Simulation summary

Calculations on an isolated O⁰–Zr⁰ atom pair (lowest state identified, atoms colliding head-on, vs. initial relative kinetic energy) with scalar-relativistic LDA (remark: not checked against measurements) yield a minimum approach distance at an energy of 1000 eV of 0.4316 angstrom and a minimum approach distance at an energy of 3000 eV of 0.2813 angstrom.

With scalar-relativistic PBE0, we obtain for an isolated He⁰–Xe⁰ atom pair (lowest state identified, atoms colliding head-on, vs. initial relative kinetic energy) (remark: the same calculation in r2SCAN missed its lab check on noble gases' repulsion below 80 eV) a minimum approach distance at an energy of 1 eV of 2.143 angstrom, a minimum approach distance at an energy of 3 eV of 1.802 angstrom, a minimum approach distance at an energy of 10 eV of 1.399 angstrom, a minimum approach distance at an energy of 30 eV of 1.028 angstrom, a minimum approach distance at an energy of 100 eV of 0.717 angstrom and a minimum approach distance at an energy of 300 eV of 0.485 angstrom.

With scalar-relativistic ωB97M-V, we obtain for an isolated Cl⁰–Sn⁰ atom pair (lowest state identified, atoms colliding head-on, vs. initial relative kinetic energy) (remark: not checked against measurements) a minimum approach distance at an energy of 1000 eV of 0.582 angstrom and a minimum approach distance at an energy of 3000 eV of 0.3928 angstrom.

With scalar-relativistic CCSD(T), we obtain for an isolated Cr⁰–Kr⁰ atom pair (lowest state identified, atoms colliding head-on, vs. initial relative kinetic energy) (remark: not checked against measurements) a minimum approach distance at an energy of 1 eV of 2.256 angstrom, a minimum approach distance at an energy of 3 eV of 1.964 angstrom, a minimum approach distance at an energy of 30 eV of 1.350 angstrom, a minimum approach distance at an energy of 100 eV of 1.051 angstrom, a minimum approach distance at an energy of 300 eV of 0.806 angstrom and a minimum approach distance at an energy of 1000 eV of 0.564 angstrom.